Computed values

compound & symmetry & case & theory & remark & result \\
\hline
V₃Mo₂Rh(110) surface & P4/mmm, tetragonal & film thickness 4.3 Å & HSE12 & doubtful: it includes the strain energy of another functional's geometry & surface energy 2.83 J m-2 \\
HfMoO₄(100) surface & Cmmm, orthorhombic & film thickness 13.4 Å & DFT (PBEsol) & - & work function φ 4.93 eV \\
La₂Ru₂Ga₂C & - & (100) slab, film thickness ~13 Å, plane indexed on the ordered lattice, Al replacing the outermost Ga atoms & HSE06 hybrid DFT & - & work function φ 3.63 eV \\
ScCuIn & P63/mmc & neutral Cu vacancy, 36-atom cell & DFT (PBEsol) & - & density of states N(E) averaged over approximately EF ± 0.4 eV 0.710 states/eV per atom \\
La₂AgGa₂ & C2/m, monoclinic & neutral point defect La_Ag, simulation box of 30 atoms & r2SCAN meta-GGA & - & density of states N(E) averaged over approximately EF ± 0.4 eV 0.760 states/eV per atom \\
TaNbO₅ & C2, monoclinic & point defect N_O (site 2 of 6), with 5% nitrogen & HSE06 hybrid DFT & - & theoretical ε(lowest unoccupied) − ε(highest occupied) 1.774 eV; total spin magnetic moment of the cell 1 μ_B; max. atomic spin moment ms 0.557 μ_B \\
AgCu₂Al(100) surface & Pmmn, orthorhombic & film thickness 6.4 Å & PET-OMat-S (machine-learned potential) & - & surface energy 1.14 J m-2 \\
Hf₂In₅ & - & (100) slab, ~10 Å thick & r2SCAN meta-GGA & - & density of states N(E) averaged over approximately EF ± 0.2 eV 0.652 states/eV per atom \\